When Ta(Mo) in ordered NbW₀.₅Mo₀.₅S₄ (space group #25) (substitution level 1/4) is calculated with vdW-DF2 (remark: doubtful), the average DOS within approximately ±0.4 eV of the Fermi level is 0.473 states/eV per atom.

We ran PET-OMat-S (machine-learned potential) on the ordered Sn₀.₅Ge₀.₅Se₀.₅Te₀.₅(010) surface (space group #8) (6.3 Å thick film) and found that its surface energy σ is 0.3 J m⁻².

We ran HSEsol on Be2Zn3SeSTe3 (space group Pm) (remark: doubtful: it includes the strain energy of another functional's geometry) and found that its enthalpy of mixing ΔH_mix from the Cm end members Be₂Zn₃Se₂Te₃ and Be₂Zn₃S₂Te₃ is 0.725 meV/atom.

When neutral V(Zn) (site 2 of 3) in MgZn₅O₆ (space group #146) (supercell size: 24 atoms, reference: pure elements) is calculated with DFT-r2SCAN, the ΔEf is 6.3 eV.

When GeSi3 (space group Cm) is calculated with DFT (LDA), the mean atomic volume is 21 Å3/atom.

We ran PET-MAD-S 1.6 (machine-learned potential) on ordered Cd₀.₈Hg₀.₂Te (space group #82) and found that its Voigt–Reuss–Hill shear modulus is 9.35 GPa, its Hill Young's modulus EH is 25.89 GPa, its second-order elastic constant C11 is 47.30 GPa, its second-order elastic constant C12 is 30.59 GPa, its second-order elastic constant C13 is 34.25 GPa and its second-order elastic constant C33 is 43.43 GPa.

We ran DFT-PBEsol on ordered ZnSe₀.₇₅S₀.₂₅ (space group #215) and found that its mean atomic volume is 22 Å3/atom.

We ran PET-OMAD-S (machine-learned potential) on the ordered W₀.₅Mo₀.₅N(100) surface (space group #44) (8.6 Å thick film) and found that its surface energy σ is 2.0 J m⁻².

We ran optB86b-vdW on PdCuGe4 (space group R-3m) (remark: doubtful: it includes the strain energy of another functional's geometry) and found that its formation energy per atom is -0.1 eV atom⁻¹.

When neutral Y(In) in Y₂InN₃ (space group #139) (supercell size: 30 atoms, reference: pure elements) is calculated with DFT-PBEsol, the ΔEf is -4.1 eV.

When ordered PbHf₀.₅Zr₀.₅O₃ (space group #25) is calculated with DFT-PBEsol, the mean atomic volume is 14 Å3/atom.

We ran HSEsol on an atomically thin sheet of Bi₃SbTe₆ (space group #8) (2-layer-thick film) and found that its VBM depth below vacuum is 5.2 eV.

When the ordered Ga₀.₂Al₀.₈As(010) surface (space group #8) (8.0 Å thick film) is calculated with DFT-r2SCAN, the EA is 4.1 eV.

When Fe (space group #166) ((111) biaxial strain, ε∥ = +4.5%) is calculated with DFT-r2SCAN, the average DOS within approximately ±0.4 eV of the Fermi level is 0.677 states/eV per atom, the DOS spin polarization near EF is -65.22 % and the max. atomic spin moment ms is 2.895 μB. When unstrained Fe (γ (fcc)) is measured, the ordered moment is 0.7 μB (for Fe, precipitates in fcc copper, 1.5-4.6 K, neutron diffraction).

When the RhCo(112̄0) surface (space group #187) (5.2 Å thick film) is calculated with DFT-PBEsol, the surface energy σ is 2.8 J m⁻².

We ran DFT-PBEsol on rock-salt ScBi (space group Fm-3m) and found that its average DOS within approximately ±0.2 eV of the Fermi level is 0.198 states/eV per atom and its ⟨vF⟩ is 6.414 10⁵ m/s.